nickel boride (Ni₂₃B₆) in Fm3̄m by r2SCAN meta-GGA -> maximum local spin moment 0.816 μB
wolframite-type O₄ScTa in P2/c, (010) facet, 5.7 Å film by r2SCAN+D3(BJ) -> ionization energy 7.56 eV
Li2ClBr in P4/mmm, (110) surface, 16.0 Å film by DFT (PBEsol) (remark: doubtful: it includes the strain energy of another functional's geometry) -> E_surf 0.22 J/m²
Cl₃I₃K₂Re in Fmm2 by DFT (PBE) -> crystal density 3.869 g/cm^3, average nearest-neighbor distance 2.804 angstrom, unit-cell parameter a 10.36 angstrom, unit-cell edge length b 11.22 angstrom, cell parameter along the c axis 11.10 angstrom, ⟨d_NN⟩ for I 2.753 angstrom
monoclinic As₂Te₃, (100) facet, 7.0 Å film by HSE06@PBE -> ionization energy 5.08 eV
ordered Ge₀.₂₅Si₀.₇₅ in P3m1, Vac(Si)⁰ center (site 2 of 9), 48-atom cell by DFT-LDA -> calculated energy gap between occupied and unoccupied states 0.000 eV
Li2PdO2 in Immm, (010) surface, 7.6 Å film by r2SCAN meta-GGA -> E_surf 0.74 J/m²
GeN₂OSi in Cm, Vac(Si)⁰ center, 30-atom cell by DFT (PBE) -> mean radial shift ⟨Δr⟩ of the defect's first neighbours (negative if inward) 0.123 angstrom, displacement d_max of the most displaced host atom 0.360 angstrom
ReCoP in Pnma by DFT (PBEsol) -> heat of formation -0.44 eV per atom
TlGaSeTe in P-3m1, sheet, 3 layers by PBE+D3 -> calculated E_gap 0.00 eV
Hf3ZrN4 in Pmmm, C substituting for N (site 1 of 3), 6.25% C by DFT (PBEsol) -> density of electronic states g(E) within roughly 0.4 eV on either side of the Fermi level 0.288 states/eV per atom
NbWS3Se in P3m1, Ta substituting for W, 1 in 4 by SevenNet-l3i5 (machine-learned potential) (remark: doubtful: it includes the strain energy of another functional's geometry) -> ΔE_sub -0.70 eV